Compound; System; Theory; Remark; Result
amorphous HfO2 surface with an OH density of 6.7 nm⁻²; "reaction [C4H9S]* + Y(MeCp)3 → MeCp* + [C4H9S]Y(MeCp)2 (Y(MeCp)3 = tris(methylcyclopentadienyl)yttrium) at a full inhibitor layer of butanethiol (bound by BuSH + OH* → C4H9S* + H2O; 3.3 per nm²), less one molecule per cell,, 1.19 nm² periodic slab model"; ωB97M-V//r2SCAN+rVV10; "not checked against measurements; from a constrained structure, not a true saddle; one patch of a glass that a learned potential made; the constraint may raise the top; the products lie above the transition state"; energy of the transition state with respect to the separated reactants 0.73 eV
clean W(110); "reaction [C4H9S]* + MoCl5 → Cl* + [C4H9S]MoCl4 at a full inhibitor layer of butanethiol (bound by BuSH → C4H9S* + ½ H2; 6.1 per nm²), 1.48 nm² periodic slab model"; optB88-vdW//r2SCAN+rVV10; "not checked against measurements; the top may be a constrained point on the way into the layer"; energy of the transition state with respect to the separated reactants 1.98 eV
clean Ru(0001); "reaction CoCp2 → C10H9Co* + H* (by C-H scission; CoCp2 = bis(cyclopentadienyl)cobalt) at a full inhibitor layer of (dimethylamino)trimethylsilane (bound by SiMe3(NMe2) → SiC5H14N* + ½ H2; 1.9 per nm²), less one molecule per cell,, 1.57 nm² periodic slab model"; rev-vdW-DF2//r2SCAN+rVV10; "not checked against measurements; an unconfirmed saddle"; "energy of the transition state with respect to the separated reactants -1.08 eV; transition-state energy relative to the adsorbed state 0.26 eV; change in transition-state energy on inhibition, inhibited minus uninhibited, most favourable site on each surface 0.35 eV"